fluorinated m-HfO$_2$($\bar{1}$11) slab with 18.3 F atoms per nm² of surface, surface Hf atom (bonded to 3 O and 3 F, and to Cl of the adsorbate; 2.1 Å below the adsorbate-free surface's top heavy atom) beside intact adsorbed TiCl4, at a coverage of 0.76/nm² / PBEsol ΔSCF on r²SCAN+rVV10 geometries (remark: its lab check passed, but had no case like this; the surface is metastable, as it has a lower form; partly dissociated, with a bond stretched by over 18%; its calibration, in a metal, may not carry over; a bond of the surface opens; less sure for a transition metal in a compound) / core-level Hf 4f7/2 binding energy (from the vacuum level of the adsorbate-free surface, calibrated to one measured line): 24.04 eV